Calculated properties

Calculations on a bilayer of GaSe-type Ga2SeTe (Te-Ga-Ga-Se from the bottom) on GaSe-type Ga2SeTe (Se-Ga-Ga-Te from the bottom) with its upper layer shifted 5/12 of the cell's long diagonal from AbbA AccA stacking (sites lettered from the bottom, anions in capitals, AbbA BaaB is at 1/3) with r2SCAN+rVV10 (remark: not checked against measurements) yield an energy relative to AbbA BaaB stacking of 9.87 meV per unit cell and an interlayer spacing between the facing atomic planes of 3.662 Å.